* BaZrO3 [I4/mcm], +4.5% shear strain between [100] and [001]: GW (G0W0 from r²SCAN) onset of strong absorption (10 per μm) 5.513 eV, reflectance at 589 nm 13.11 %, refractive index at 589 nm 2.135, extinction coefficient at 589 nm 0.000, refractive index at 193 nm 2.776, extinction coefficient at 193 nm 0.553
* MgAg2GeSe4 [Ama2]: r2SCAN meta-GGA onset of strong absorption (10 per μm) 1.670 eV, reflectance at 589 nm 23.49 %, refractive index at 589 nm 2.734, extinction coefficient at 589 nm 0.593, refractive index at 193 nm 2.434, extinction coefficient at 193 nm 1.785
* MgPb3S3Se [R3m]: r2SCAN meta-GGA onset of strong absorption (10 per μm) 2.345 eV, reflectance at 589 nm 38.34 %, refractive index at 589 nm 4.235, extinction coefficient at 589 nm 0.262, refractive index at 193 nm 1.187, extinction coefficient at 193 nm 1.601
* Ca5Bi2O2 [P4/mmm], +3.6% biaxial strain in the (001) plane, other dimensions held: HSE06 hybrid DFT onset of strong absorption (10 per μm) 2.207 eV, reflectance at 589 nm 28.24 %, refractive index at 589 nm 3.217, extinction coefficient at 589 nm 0.386, refractive index at 193 nm 0.971, extinction coefficient at 193 nm 1.581
* KNiO6I [P312], +1.2% uniaxial strain along [0001]: r2SCAN meta-GGA onset of strong absorption (10 per μm) 1.938 eV, reflectance at 589 nm 30.36 %, refractive index at 589 nm 3.108, extinction coefficient at 589 nm 0.988, refractive index at 193 nm 1.231, extinction coefficient at 193 nm 0.622
* CaSn2S3 [P-3m1], at 1.5 GPa: DFT (PBEsol) onset of strong absorption (10 per μm) 1.744 eV, reflectance at 589 nm 42.07 %, refractive index at 589 nm 4.521, extinction coefficient at 589 nm 0.857, refractive index at 193 nm 1.082, extinction coefficient at 193 nm 1.979
* Ag2CdSnTe4 [I-42m], +2% uniaxial strain along [001]: M11 onset of strong absorption (10 per μm) 4.568 eV, reflectance at 589 nm 16.48 %, refractive index at 589 nm 2.367, extinction coefficient at 589 nm 0.000, refractive index at 193 nm 2.587, extinction coefficient at 193 nm 0.868
* cubic double perovskite Sr2AlTaO6, +2% uniaxial strain along [110]: HSE06 hybrid DFT onset of strong absorption (10 per μm) 5.484 eV, reflectance at 589 nm 11.62 %, refractive index at 589 nm 2.034, extinction coefficient at 589 nm 0.000, refractive index at 193 nm 2.219, extinction coefficient at 193 nm 1.641